Simulation summary

According to the Bethe-Salpeter equation for an X-ray absorption spectrum (on r2SCAN's bands), (NF3)(CF4) [R3m] has a N K-edge XANES first-peak cross section (BSE) of 26.16 Mb.
According to the Bethe-Salpeter equation for an X-ray absorption spectrum (on r2SCAN's bands), (NO2)H3F4 [No. 146] has a N K-edge XANES first-peak cross section (BSE) of 15.56 Mb.